Computed values

VNbHfN3 [No. 149]; LDA; net spin moment 0.12 μ_B/atom
GaCd2CuSe4 [No. 121]; HSE; calculated band gap E_g 1.32 eV
Ag2MgSiSe2S2 [No. 7]; r²SCAN; average electronic part of the relative permittivity 5.664; directionally averaged long-wavelength refractive index 2.380
GaPd2Mn [No. 225]; PET-OMat-S (machine-learned potential) (remark: without LO-TO splitting); maximum zone-center phonon frequency (no LO-TO splitting) 204 cm^-1